Task: estimate the r2SCAN+rVV10 result for the etch step *GaF2 + HCl(g) → *GaF2-Cl + H (on 1 O) (HCl splitting its H-Cl bond) on fluorinated β-Ga2O3(010) with 2.9 terminal F and 8.7 μ-F per nm² (at a site with one Ga that starts bonded to F at 1.75, F at 1.99, O at 1.87, O at 1.87 and O at 2.05 Å, 1.37 nm² cell) (remark: the surface is metastable, as it has a lower form).
Answer: change in the slab's outward dipole per simulation cell from the unreacted surface to the products before desorption -0.04 e Å

Task: estimate the r2SCAN ΔSCF on HSE06 geometries result for a Hf atom (bonded to 5 O at 1.89 to 2.25 Å and 1 H at 2.01 Å; bonded to the added H; 1.2 Å into the monoclinic HfO2 from the interface) at interstitial H (charge -1; 0.4 Å into the monoclinic HfO2 from the interface) in a stack of monoclinic HfO2(001) on amorphous SiO2 (remark: atoms' shifts narrowly missed their lab check; one small model of the interface; the frozen core made Hf's shifts 21% too large in test molecules).
Answer: Hf 4f core-electron binding energy (CEBE) minus its mean inside the monoclinic HfO2 without the defect -0.59 eV

Q: What does LAK on r2SCAN geometries give for an O atom (bonded to 1 In and 3 Zn; to 2 In and 2 Zn without the defect; 2.40 Å from the defect) at an O vacancy holding one H (charge +1; as H on metal; the missing O was bonded to 2 In and 2 Zn; nearest metals Zn at 1.9 Å, In at 2.1 Å, In at 2.2 Å, Zn at 2.3 Å and Zn at 3.0 Å) in non-crystalline In-Zn oxide of metal composition In:Zn = 1:1 (remark: such values missed their lab check; a learned potential made the glass)?
A: The ¹⁷O quadrupole coupling C_Q (eQV_zz/h) is -2.37 MHz.

Task: estimate the r2SCAN+rVV10 result for layered hexagonal (held flat) GaN with Be on 16.7% of the cation sites and Ge on 16.7% of the cation sites (stress-free, one quasi-random Ga32Be8Ge8N48 cell) (remark: not checked against measurements).
Answer: lattice parameter a 3.205 angstrom and lattice constant c 4.789 angstrom

Task: estimate the PBEsol on rescaled r2SCAN geometries result for a pair of substitutional chlorine (replacing molybdenum) and interstitial oxygen atoms in cubic molybdenum in Im-3m (supercell of 108 sites, d_pair = 2.71 Å, no host neighbors in common, CN(O–Mo) = 5) (remark: not checked against measurements; the interaction reaches far, so further shells and periodic images may matter).
Answer: pair binding energy (positive when binding is favorable) 1.317 eV

Task: estimate the r2SCAN+rVV10 result for one He atom in Si40C44H60 model of a-SiC:H at 42 at% H (at one cell's bottleneck, in a ring of 13 Si and 13 C atoms, centred 1.23 Å from the nearest atom of the undisturbed glass, closest contact He to H 1.78 Å) (remark: the glass is a bond-switching model).
Answer: jump length across the barrier 3.6 angstrom, maximum net displacement of a glass atom in the jump over the barrier 0.2 angstrom, hopping barrier for that one jump from its shallower minimum, using coarser settings 0.15 eV and Em of that single hop from its lower-energy site (coarser settings) 0.62 eV

Q: What does TASK on r2SCAN geometries give for Ge-substituted BAs (F-43m, 1.56% Ge occupancy on the B site, 5.7×10²⁰ cm⁻³) (neutral dopants in a periodic supercell, undoped r2SCAN lattice parameters, without SOC) (remark: the same calculation in HSE06 missed its lab check; the mass is rough, as the band is strongly mixed)?
A: The conduction-electron optical mass m_opt is 0.315 m0 and the ωp (unscreened) is 1.58 eV.

Q: What does HSE06 on r2SCAN geometries give for R3m InGaZnO4 with 11.1% of the Ga atoms replaced by Y (1.4×10²¹ cm⁻³) (Ga/Zn layer-ordered crystal, periodic neutral dopants, pristine r2SCAN cell, no SOC) (remark: not checked against measurements)?
A: The Ω_cell × rms electron–dopant matrix element Mkk′ for k and k′ 0.73 Å⁻¹ apart at 1.51 eV from the band edge is 51 eV Å³.

Q: What does r²SCAN give for Cl incorporated on the O sublattice neighboring Cl incorporated on the O sublattice in cuprite (cuprous oxide) (defect charge of 0) (remark: such values missed their lab check, which had only other elements)?
A: The initial-state Cu 2p core-level binding energy shift relative to the pristine crystal for an atom 4.0 Å from the defect center (higher value of 2 inequivalent site types at that distance) is 0.36 eV, the initial-state shift in Cu 2p core-electron binding energy (ΔCEBE) from its perfect-crystal value, for a single atom 4.6 Å from the defect center is 0.43 eV, the initial-state Cu 2p core-level shift (CLS) in binding energy vs. pristine bulk, mean over 2 atoms 4.8 Å from the defect centre is -0.38 eV and the initial-state Cu 2p core-level shift (CLS) in binding energy vs. pristine bulk, mean over 2 atoms 5.5 Å from the defect centre is 0.48 eV.

Q: What does HSE06 (partly with r2SCAN force constants) + T-matrix give for Al on Hf's site in monoclinic HfO2 in P21/c (charge -1) (remark: not checked against measurements; the defect's scattering is probably a little low; a charged defect's resonance can depend on the cell's size; the host's anharmonic force constants fit less well than usual)?
A: The lowest resonance frequency of phonon scattering from scattering phase shifts, sharp and broad resonances alike is 4.4 THz.

Task: estimate the LC-ωPBE-D3(BJ)/SMD//B3LYP-D4 result for the aqueous oxidation of the Si-H bond of Si-H on the dimer of a nine-atom cage cut from Si(100) and capped with H (a cluster model of silicon) by peracetic acid (concerted oxidation with 3 additional explicit waters, etchant concentration 1 mol L⁻¹) (remark: this method missed its lab check).
Answer: TS free energy vs. isolated reactants (Si-O and H-O made, Si-H and O-O broken, with H transfer) at 25 °C 153.8 kJ mol⁻¹

Task: estimate the r2SCAN-D4//ωB97X-D3(BJ) result for the gas-phase dissociative ionization e⁻ + Ti(OMe)4(NHMe2) → Ti(OMe)3(NHMe2)⁺ + OCH3 + 2 e⁻ (remark: not checked against measurements).
Answer: 0 K thermochemical threshold energy 8.50 eV

Q: What does HSE give for Zn incorporated on the Si sublattice in zinc-blende SiGe (an ordered alloy, charge -1, spin 1/2, about Cs symmetry, nucleus: Ge with 3 Si at 2.38 to 2.39 Å and 1 Zn at 2.50 Å, with the most spin) (remark: probably depends on the cell's size; the isotropic part lacks core polarization)?
A: The ⁷³Ge hyperfine principal value A1 (ordered by increasing magnitude) is -25.3 MHz, the ⁷³Ge hyperfine principal value A2 (ordered by magnitude) is -25.4 MHz and the ⁷³Ge principal hyperfine coupling constant (largest in magnitude) is -66.3 MHz.

Q: What does r2SCAN on HSE06 geometries give for Al on Ga's site next to Mn on Ga's site in wurtzite GaN in P63mc (charge -1, spin 5/2, about C1 symmetry, nucleus: Ga with 4 N at 1.90 to 1.96 Å, 3.18 Å from the atom with the most spin)?
A: The e²qQ/h for ⁶⁹Ga is -12.6 MHz and the net spin within the atom's Voronoi cell is 0.011 electrons.

Q: What does GGA-PBEsol give for silicon-doped Hf0.75Zr0.25O2 in the polar Pca2_1 phase, Si on 3.12% of cation sites (stress-free, single Hf23Zr8SiO64 special quasirandom structure, collective polarization reversal through the nonpolar tetragonal intermediate) (remark: not checked against measurements; the tetragonal structure is distorted)?
A: The ferroelectric switching barrier is 36.0 meV per formula unit, the ΔE(reversed − initial), same dopant site occupancy is -1.7 meV per formula unit and the Ps = ΔP/2 along the c axis is 49.1 μC/cm².

Q: What does rev-vdW-DF2 give for the band of the O-H stretch of weakly hydrogen-bonded OH bonded to Al (one mode per cell) at the reacting site after the step O-H* + SiMe3(NMe2) → O-SiMe3* + HNMe2 on AlN(10-10) with 1 ML OH atop surface Al and 1 ML H atop surface N (one per site) (supercell cross-section 0.9 nm²) (remark: not checked against measurements; the product may have lower forms)?
A: The infrared intensity per cell for polarization perpendicular to the surface is 61 km/mol.

Q: What does ωB97M-V/SMD//B3LYP-D4 give for intermediate IM2 in the attack of H3PO4 on Sc(OH)F(H2O)-OSc(OH)2(H2O) (a molecular model of Sc2O3) leading to Sc–O cleavage in water (3 further explicit waters, etchant at 1 mol/L, a path on which the metal first binds the new group; at this point: with the bond whole and a new group other than water on the metal)?
A: The Sc-O WBO (bond to leaving group) is 0.47 and the partial charge on the leaving oxygen from intrinsic atomic orbital analysis is -0.81 e.

Task: estimate the rev-vdW-DF2 result for NH2 on ruthenium(10-15) with a chd precoverage of 1.2 per nm² (1.69 nm² cell, chd: 1,3-cyclohexadiene).
Answer: net adsorbate charge (Bader partitioning of the electron density) -0.35 e, ΔWF on adsorption -0.18 eV and highest harmonic vibrational frequency of the adsorbate 3435 cm-1

Q: What does HSE06 on r2SCAN geometries give for the Te primary knock-on atom (PKA) in antimony telluride (tetradymite structure, PKA bonded to 3 Sb, 140-atom supercell at 0 K, r2SCAN+rVV10 lattice, recoil about 3° off a bond axis, pointing toward that neighbour, 3° from the nearest bond direction, 53° from the c axis, impact parameter 0.2 Å with the Sb atom 3.0 Å ahead, single trajectory at 35.7 eV recoil energy) (remark: not checked against measurements; may depend on the cell's size, as an interstitial ended nearer an image of its vacancy; a replacement chain ran right across the periodic cell, so a large crystal's damage may differ)?
A: The stored defect energy after relaxation is 3.81 eV.

Q: What does r2SCAN ΔSCF on r2SCAN+rVV10 geometries give for a surface Nb atom (bonded to 10 Nb, and to Mo and 2 Cl of the adsorbate; level with the adsorbate-free surface's top heavy atom; one of 4 alike) beside the adsorbed product of the step MoCl5 → MoCl4* + Cl* on Nb(110) (clean surface) (coverage 0.81 × 10¹⁴ cm⁻²) (remark: its lab check passed, but had no case like this; the product may have lower forms)?
A: The Nb 3d5/2 binding energy (referenced to the Fermi level, calibrated to one measured line) is 202.79 eV, the Nb 3d5/2 BE shift from the substrate signal is 0.52 eV, the Nb 3d5/2 CLS in the initial-state approximation, relative to the substrate peak is 0.49 eV and the final-state term of ΔEB(Nb 3d5/2) relative to the substrate peak is 0.03 eV.

Q: What does LAK on r2SCAN geometries give for V-doped Ge (Fd-3m, 6.8×10²⁰ cm⁻³, 1.56 at.% substitutional V) (periodic charge-neutral doping, pristine r2SCAN lattice constants, SOC not included, using the L-valley conduction band edge) (remark: not checked against measurements)?
A: The total magnetic moment per dopant is 2.37 Bohr magnetons, the μ(V) is 2.08 Bohr magnetons and the magnetic moment on the atoms neighboring V is -0.17 Bohr magnetons.

Task: estimate the transition-state theory on RPBE//r2SCAN+rVV10 result for the reaction O-Zr(OMe)3* + H2O → O-Zr(OH)(OMe)2* + MeOH (co-reactant's ligand exchange; following O-H* + Zr(OMe)4 → O-Zr(OMe)3* + MeOH; the grafted Zr is bonded to two O of the surface) on hydroxylated monoclinic ZrO2(-111), with 4.5 bridging OH per nm² (slab area 1.33 nm² per cell) (remark: r2SCAN+rVV10 missed its lab check on barriers; a higher saddle may lie on the way; the barrier may be largely the molecule's release from another site).
Answer: log10(k/s⁻¹) from the adsorbed state at 400 °C 7.2

Task: estimate the r2SCAN+rVV10 result for the band of the Ge-C stretch of CH3 bonded to Ge (one mode per cell) at the reacting site after the step SiH3CH3(g) → SiH3* + CH3* (at neighbouring atoms of two dimers in one row (bare Ge and bare Ge)) on Si(001)-(2×1):H surface (termination intact outside the sites involved) (supercell cross-section 2.4 nm²) (remark: not checked against measurements; the product may have lower forms).
Answer: infrared intensity per cell for polarization perpendicular to the surface 2.4 km/mol

Task: estimate the PBE0-D3(BJ)//ωB97X-D3(BJ) result for the gas-phase abstraction Ru(CH2CHCH2)2(cod) + H → Ru(cyclo[CH2CH2CHCHCH2CHCHCH])(CH2CHCH2)2 + H2 (cod: 1,5-cyclooctadiene) (remark: the same calculation in ωB97M-V missed its lab check on transition metals' reaction enthalpies).
Answer: ΔH_rxn at 298 K -24.5 kJ mol⁻¹